intermetallic Ba4Rh2AuZn (P-6m2) was studied in r²SCAN+rVV10, where its shear modulus of elasticity equals 5.0 GPa, its Young's modulus equals 13.9 GPa, its Poisson ratio equals 0.40, its density equals 5.67 g/cc, its K equals 19.3 GPa and its universal anisotropy index A^U equals 11.